Computed values

DFT (PBEsol) run on rhombohedral ordered InP₀.₈Sb₀.₂ (#160) finished: elastic stiffness constant C44 = 24.17 GPa
PET-MAD-S 1.6+D3(BJ) (machine-learned potential) run on orthorhombic ordered Al₀.₂₅Ga₀.₇₅N (#38) finished: E_f = -0.96 eV per atom
DFT (r2SCAN) run on trigonal ordered AlP₀.₅Sb₀.₅ (112̄0) surface (#156), 14.3 Å film finished: surface energy = 0.53 J/m²
MACE-MPA-0 (machine-learned potential) run on Cd2SSe (P3m1), (11-20) surface, 6.3 Å film finished: surface energy = 0.28 J/m²
AM05 run on monoclinic hafnium tantalum niobium carbide Hf₂TaNbC₄ (#12) (remark: doubtful: it includes the strain energy of another functional's geometry) finished: E_f = -0.88 eV per atom
DFT (PBE) run on MgCu2-type ScNi₂ finished: average DOS within approximately ±0.4 eV of the Fermi level = 0.830 states/eV per atom
revPBE+D3(BJ) run on rhombohedral aluminum hydride AlH₃ (112̄0) surface (#167), 11.2 Å film finished: E_vac − E_CBM = 4.93 eV
DFT (r2SCAN) run on chalcopyrite ZnSiP₂ (110) surface, 3.8 Å film finished: E_vac − E_CBM = 4.32 eV